DFT results

r2SCAN meta-GGA gives CuSnAs2 [Pmn21] a R(450 nm) of 37 %, a R(550 nm) of 37 %, a R(633 nm) of 40 % and a R(650 nm) of 41 %.
r2SCAN meta-GGA predicts that Pt12CuSn3 [P4/mmm] has a R(450 nm) of 60 %, a R(550 nm) of 62 %, a R(633 nm) of 62 % and a R(650 nm) of 62 %.